Simulation summary

With HSE06, we obtain for the (11-20) face of O3-type NaTiS2 (3.5 Å film) (remark: doubtful: it includes the strain energy of another functional's geometry) a surface energy of 0.41 J m⁻².
With SevenNet-0 (machine-learned potential), we obtain for the (110) face of SrMgLaIn (P4mm, tetragonal) (11.1 Å film) a surface energy of 0.39 J m⁻².
With r²SCAN+rVV10, we obtain for the (110) face of frankdicksonite (BaF2) (6.5 Å film) a surface energy of 0.61 J m⁻². Measurements on BaF2 (Fm-3m) find a surface energy of 0.28 J/m² (single crystal, solid-vapour).
Calculations on the (11-20) face of Sn2GeSe3 (P3m1, trigonal) (8.2 Å film) with HSE06 yield a surface energy of 0.14 J m⁻².
With PBEsol, we obtain for the (010) surface of SrRh2Ga2 (Fddd) (10.5 Å film) a surface energy of 1.47 J m⁻².
With r²SCAN+rVV10, we obtain for the (010) face of MgLa2Co2 (Immm, orthorhombic) (8.6 Å film) a surface energy of 1.12 J m⁻².
With PBEsol, we obtain for the (110) face of SrCuMnSe3 (Cmcm, orthorhombic) (3.7 Å film) a surface energy of 0.46 J m⁻².
With LDA, we obtain for the (11-20) face of LaY4Al2 (R-3m, rhombohedral) (8.0 Å film) (remark: doubtful: it includes the strain energy of another functional's geometry) a surface energy of 1.19 J m⁻².